First-principles data

Tm2Cr2C3 (thulium chromium carbide) [C2/m]
functional: r2SCAN
volume: 12.9 Å³/atom

pyrite-type MgSe2 [Pa-3]
functional: strained cells' stresses (r2SCAN+rVV10)
longitudinal modulus, as AMSET was given it: 104 GPa

Sn2P2Se6 [Pc]
functional: r2SCAN+rVV10
shear modulus: 14 GPa
Young's modulus: 34 GPa

LaPtGe (lanthanum platinum germanide) [I41md]
functional: r2SCAN, with independent particles
film's extinction coefficient k at 365 nm: 2.06
film's refractive index n at 365 nm: 2.59

Bi2NiMnO6 (bismuth nickel manganese oxide) [P21/c]
functional: r2SCAN
shear modulus: 67 GPa
Young's modulus: 176 GPa

Li4La3Sb4 [Immm]
functional: r2SCAN+rVV10
density: 5.53 g/cm³
energy above competing phases: 40 meV/atom
cohesive energy: 3.86 eV/atom
states at Fermi level: 0.30 per eV per atom

Ta2CoAl8 intermetallic [P4/mmm]
functional: r2SCAN
net moment: 0.00 μB/atom

InGa2Te3 [C2/m]
functional: r2SCAN+rVV10
volume: 32.0 Å³/atom

Nd2Co2In intermetallic [Cmmm], (010) facet
functional: r2SCAN
surface energy: 1.00 J/m2

BaCuSeF [P4/nmm]
functional: HSE06
calculated least direct gap: 2.61 eV
density: 6.00 g/cm³
energy above competing phases: -22 meV/atom
lab value: band gap 3.0 eV (P4/nmm, 298 K, bulk, undoped)

SrIn2 intermetallic [P63/mmc]
functional: r2SCAN, with independent particles
film's extinction coefficient k at 365 nm: 3.02
film's refractive index n at 365 nm: 1.71

Cd3I2 (cadmium iodide) [C2/m]
functional: r2SCAN+D4
energy of formation: -0.33 eV/atom

Ca3MgSe4 (calcium magnesium selenide) [Cmmm], temperature: 300
functional: HSE06
lattice thermal conductivity in its best direction at 300 K by the Boltzmann equation in HSE06: 5.19 W/(m K)
mean lattice thermal conductivity with one isotope of each element at 300 K by the Boltzmann equation in HSE06: 5.04 W/(m K)
share of the heat-carrying phonons' scattering that is by four-phonon collisions at 300 K by the Boltzmann equation in HSE06: 17.0 %
free path beyond which half of the heat is carried at 300 K by the Boltzmann equation in HSE06: 26.2 nm
lattice thermal conductivity along a at 300 K by the Boltzmann equation in HSE06: 4.52 W/(m K)
lattice thermal conductivity along b at 300 K by the Boltzmann equation in HSE06: 5.08 W/(m K)

BaGd2NiO5 (barium gadolinium nickel oxide) [Immm]
functional: PBEsol, Reuss's bound at 300 K
Reuss bulk modulus at 300 K by PBEsol: 134.1 GPa

AlSiTe3 [P-31m]
functional: r2SCAN+rVV10
remark: without LO-TO splitting
top optical phonon: 508 cm-1

Ba2Sn3S8 [C2/m]
functional: r2SCAN+rVV10
energy of formation: -1.10 eV/atom